DFT results

When (benzene)(1,3-cyclohexadiene)ruthenium adsorbed on bare RuAl(110) (coverage 1.00 per nm², intact) is calculated with r²SCAN+rVV10 (remark: partly dissociated, with a bond stretched by over 18%; at best metastable, as a reacted form is lower in r2SCAN+rVV10), the largest adsorption-induced change in C-C bond length is 0.066 Å.